Calculated properties

## (021)-oriented MgPt3O6 surface [Cmmm, No. 65]
r2SCAN results
remark: on (021), O next to Pt, H to O
energy of H2O's fragments side by side in the try's functional: -1.44 eV